DFT results

Cl-terminated Si(001)-(2×1) except at the reaction site, reaction Cl* + H* → HCl(g) (recombinative desorption) at the two atoms of one dimer (Si-Cl and Si-H), A = 2.36 nm² per surface cell by HSE06-D3(BJ)//r2SCAN+rVV10 with a CCSD(T) cluster correction (remark: r2SCAN+rVV10 missed its lab check on barriers; the saddle may be that of another motion) -> activation barrier 2.59 eV, reverse barrier (from the adsorbed products) 0.12 eV, overall barrier (largest rise from any state to a later one, desorption included) 2.96 eV
methylated amorphous SiO2 (a model of SiOCH), with 2.8 Si-CH3 and 1.4 OH per nm², carrying the product of O-H* + Mo(NtBu)2(NMe2)2 → O-Mo(NtBu)2(NMe2)* + HNMe2, reaction Mo(NtBu)2(NMe2)* + H2 → MoH(NtBu)(NHtBu)(NMe2)*, 1.45 nm² cell by optB88-vdW//r2SCAN+rVV10 (remark: not checked against measurements; one patch of a glass that a learned potential made; the reference surface relaxed to a lower form; the slab may have a lower form) -> activation barrier (from the adsorbed state) 1.57 eV, transition-state energy (relative to the separated reactants) 1.49 eV, reaction energy (from the separated reactants to the adsorbed products) -0.01 eV